First-principles data

amorphous SiO2 with one OH group to six Si (modelled as Si36O75H6), reaction Si-O + H2 → Si-H + H-O of one molecule with one Si-O bond, at one 1.64 Å bond picked for a low transition state, with the attacked Si bonded to 4 O, and the leaving O to 2 Si at an angle of 120° to the bond, with the molecule beside it, before it reacts; r2SCAN+rVV10 (remark: the glass is a bond-switching model); distance from the attacked Si to the leaving O 1.64 Å; distance from the attacked Si to the molecule's attacking H 5.68 Å; distance from the molecule's attacking H to the transferred H 0.75 Å; distance from the leaving O to the transferred H 5.42 Å
organosilicate glass (SiCOH) with CH2 as a quarter of its bridges (modelled as Si32C16O48H32), reaction Si-O + HF → Si-F + H-O of one molecule with one Si-O bond, at one 1.62 Å bond picked for a low product, with the attacked Si bonded to 4 O, and the leaving O to 2 Si at an angle of 162° to the bond, in the product; r2SCAN+rVV10 (remark: the glass is a bond-switching model); distance from the attacked Si to the leaving O 2.94 Å; distance from the attacked Si to the molecule's F 1.59 Å; distance from the molecule's F to the transferred H 3.28 Å; distance from the leaving O to the transferred H 0.97 Å
porous organosilicate glass (SiCOH) with two methyl groups to three Si (modelled as Si27C18O45H54), reaction Si-O + HF → Si-F + H-O of one molecule with one Si-O bond, at one 1.63 Å bond picked for a low product, with the attacked Si bonded to 3 O and 1 C, and the leaving O to 2 Si at an angle of 138° to the bond, in the product; r2SCAN+rVV10 (remark: the glass is a bond-switching model); distance from the attacked Si to the leaving O 3.73 Å; distance from the attacked Si to the molecule's F 1.61 Å; distance from the molecule's F to the transferred H 1.88 Å; distance from the leaving O to the transferred H 0.97 Å
amorphous Si2N2O, reaction Si-O + NH3 → Si-NH2 + H-O of one molecule with one Si-O bond, at one 1.67 Å bond picked for a low product, with the attacked Si bonded to 2 O and 2 N, and the leaving O to 2 Si at an angle of 89° to the bond, in the product; r2SCAN+rVV10 (remark: a learned potential made the glass; other bonds change too); distance from the attacked Si to the leaving O 3.93 Å; distance from the attacked Si to the molecule's N 1.74 Å; distance from the molecule's N to the transferred H 4.00 Å; distance from the leaving O to the transferred H 0.97 Å
borophosphosilicate glass with a 3:2:14 molar ratio of boron to phosphorus to silicon (model composition Si28B6P4O75), reaction Si-O + HF → Si-F + H-O of one molecule with one Si-O bond, at one 1.61 Å bond picked for a low product, with the attacked Si bonded to 4 O, and the leaving O to 1 B and 1 Si at an angle of 130° to the bond, with the molecule beside it, before it reacts; r2SCAN+rVV10 (remark: the glass is a bond-switching model); distance from the attacked Si to the leaving O 1.63 Å; distance from the attacked Si to the molecule's F 3.43 Å; distance from the molecule's F to the transferred H 0.95 Å; distance from the leaving O to the transferred H 1.67 Å
PSG with a 1:8 P:Si atomic ratio (modeled as Si32P4O74), reaction Si-O + HF → Si-F + H-O of one molecule with one Si-O bond, post-reaction structure for one scissile bond (1.6 Å, chosen for a low TS), attacked Si center bound to 4 O, leaving-group O to 2 Si at 147° to the scissile bond; r2SCAN+rVV10 (remark: the glass is a bond-switching model; the molecule splits at another bond first); distance from the attacked Si to the leaving O 2.98 Å; distance from the attacked Si to the molecule's F 1.58 Å; distance from the molecule's F to the transferred H 2.61 Å; distance from the leaving O to the transferred H 0.99 Å
B-doped silica glass with B/Si = 4/15 (simulated as Si30B8O72), reaction Si-O + HF → Si-F + H-O of one molecule with one Si-O bond, post-reaction structure for one scissile bond (1.63 Å, chosen for a low TS), attacked Si center bound to 4 O, leaving-group O to 2 Si at 133° to the scissile bond; r2SCAN+rVV10 (remark: the glass is a bond-switching model); distance from the attacked Si to the leaving O 3.65 Å; distance from the attacked Si to the molecule's F 1.61 Å; distance from the molecule's F to the transferred H 1.61 Å; distance from the leaving O to the transferred H 0.96 Å
amorphous silicon oxycarbide with 9% C and no H (modelled as Si42C10O64), reaction Si-O + HCl → Si-Cl + H-O of one molecule with one Si-O bond, at one 1.63 Å bond picked as typical, with the attacked Si bonded to 4 O, and the leaving O to 2 Si at an angle of 134° to the bond, with the molecule beside it, before it reacts; r2SCAN+rVV10 (remark: the glass is a bond-switching model); distance from the attacked Si to the leaving O 1.64 Å; distance from the attacked Si to the molecule's Cl 2.97 Å; distance from the molecule's Cl to the transferred H 1.32 Å; distance from the leaving O to the transferred H 2.30 Å